DFT results

MACE-MPA-0 (machine-learned potential) run on Ti2ZrTaSi4 in Pm finished: enthalpy of formation = -0.72 eV atom⁻¹
PBE run on SnHfO4 in P-4m2 finished: enthalpy of formation = -2.50 eV atom⁻¹